Calculated properties

r2SCAN+SOC predicts that the (1 0 0) PtRh₂ surface in No. 62 (5.4 Å film) (remark: doubtful: it includes the strain energy of another functional's geometry) has a surface energy γ of 2.55 J/m2.
HSE12s gives the (1 1 0) Ni₃Sc₂Y surface in No. 123 (9.0 Å film) (remark: doubtful: it includes the strain energy of another functional's geometry) a surface energy γ of 1.20 J/m2.
PBEsol predicts that the (10-10) Au₆Ba₂Ge₃ surface in No. 189 (6.8 Å film) has a surface energy γ of 0.75 J/m2.
r2SCAN gives the (001) surface of α-Sr2CrO4 in I4/mmm (6.3 Å film) a surface energy γ of 0.70 J/m2.
r2SCAN+D3(BJ) predicts that the (10-10) SnCa₃ surface in No. 176 (12.4 Å film) has a surface energy γ of 0.83 J/m2.
PBEsol predicts that the (1 1 0) Ga₂GeBi surface in No. 122 (4.2 Å film) has a surface energy γ of 0.53 J/m2.
HSE06 gives the (0001) ZrAg₂Cl₆ surface in No. 148 (5.8 Å film) a surface energy γ of 0.00 J/m2.
PBEsol gives the (001) surface of Co2Pt3Ni4 in C2/m (11.1 Å film) a surface energy γ of 2.44 J/m2.
SOGGA predicts that the (110) surface of Hf5TaFe4 in P4/mmm (8.8 Å film) (remark: doubtful: it includes the strain energy of another functional's geometry) has a surface energy γ of 2.47 J/m2.
WC predicts that the (11-20) CuPt-ordered In₂PAs surface (8.5 Å film) (remark: doubtful: it includes the strain energy of another functional's geometry) has a surface energy γ of 0.61 J/m2.
HSEsol predicts that the (11-20) Zn₂Au₂YMg surface in No. 164 (8.9 Å film) (remark: doubtful: it includes the strain energy of another functional's geometry) has a surface energy γ of 1.29 J/m2.
r2SCAN+D3(BJ)-ATM gives the (10-11) Hf₂CN₄ surface in No. 164 (14.2 Å film) a surface energy γ of 1.18 J/m2.
r2SCAN+rVV10 gives the (11-20) NiPtF₂ surface in No. 166 (4.2 Å film) a surface energy γ of 1.22 J/m2.
BLYP gives the (10-10) TaYN₂ surface in No. 166 (4.6 Å film) (remark: doubtful: it includes the strain energy of another functional's geometry) a surface energy γ of 1.77 J/m2.
r2SCAN+rVV10 gives the (10-10) surface of PdNiIn3 in P-3m1 (11.5 Å film) a surface energy γ of 1.51 J/m2.
r2SCAN+rVV10+SOC predicts that the (0 1 0) IrCs₃F₆ surface in No. 12 (9.6 Å film) (remark: doubtful: it includes the strain energy of another functional's geometry) has a surface energy γ of 0.41 J/m2.